Compound, Symmetry, Case, observed, Functional, Remark, Ionization potential (IP) [eV]
HgS, -, "(110) film, about 10 Å thick, with Se for the outermost S", -, DFT (LDA), -, 5.41
PtSeS, -, 2D slab, -, DFT-PBEsol, -, 5.95
1T-stannic sulfide, -, "2D slab, layer count 4", "SnS2 (P-3m1): ionisation energy 6.44 eV (single crystal, 300 K, slight surface contamination, possible band bending, XPS)", DFT (LDA), -, 6.70
SnSb₂Te₄, -, 2D slab, -, DFT-HSE06, -, 4.96
beta-manganese(II) pyrovanadate, C2/m, "(110) face, 10.2-Å-thick slab", "Mn2V2O7 (phase not stated): ionisation energy 5.5 eV (n-type film, UPS)", DFT-r2SCAN, -, 6.00
ordered Cd₀.₅Zn₀.₅Cl₂, C2/m, "2D slab, 1 layer thick", -, DFT (LDA), -, 8.01
stishovite (silicon(IV) oxide), P4₂/mnm, "(001) face, 12.1-Å-thick slab", SiO2 (amorphous): ionisation energy 9.4 eV, HSE06@PBE, -, 8.17
ordered MoSe₁.₂₅S₀.₇₅, Cm, "2D slab, 1 layer thick", -, DFT (LDA), doubtful, 5.71
half-Heusler lithium zinc phosphide, -, "(110) face, 6.1-Å-thick slab", -, r2SCAN+D3(BJ), -, 4.32
In2S3, R-3c, "(0001) surface, 5.8 Å film", -, HSE06@PBE, -, 6.46
ordered WSe₁.₅Te₀.₅, Pmc2₁, "2D slab, layer count 2", -, PBE+D3(BJ), doubtful, 5.14
zinc-blende scandium(III) nitride, -, "(110) face, 6.8-Å-thick slab", -, DFT-r2SCAN, -, 3.74
ordered In₀.₅Ga₀.₂₅Al₀.₂₅Sb, P3m1, "(112̄0) face, 11.2-Å-thick slab", -, DFT-r2SCAN, -, 4.93
ordered Ga₁.₅Al₀.₅NP, Cm, "(010) face, 7.0-Å-thick slab", -, DFT (LDA), -, 5.59
ordered Ga₀.₅Al₀.₅N, -, "(112̄0)-oriented film, thickness ≈ 8 Å, Y substituted for the outermost Al", -, DFT (LDA), -, 4.08
ordered BiSbTe₂.₅Se₀.₅, Cm, "2D slab, layer count 2", -, DFT (LDA), doubtful, 5.28